First-principles data

Tl2TiCl2Br4 [C2/m, No. 12], (001) surface, 11.7 Å thick film; r²SCAN; E_vac − E_VBM: 6.94 eV
CdO [P63/m, No. 176], (0001) surface, 5.6 Å thick film; GGA-PBEsol; E_vac − E_VBM: 5.72 eV
Li2MnTeO6 [C2, No. 5], (100) surface, 7.1 Å thick film; r²SCAN; E_vac − E_VBM: 6.77 eV
KBiS2 [P-3m1, No. 164], (10-10) surface, 14.0 Å thick film; r²SCAN; E_vac − E_VBM: 5.23 eV